At the r2SCAN+SOC level, Au₄PdIn (C2/m, no. 12) shows a N(E) within ~0.2 eV of EF of 0.311 states/eV per atom.
According to WC, Hf₂CuIn (P4/mmm, no. 123) has a N(E) within ~0.2 eV of EF of 0.696 states/eV per atom and an avg. Fermi velocity vF of 3.250 10⁵ m/s.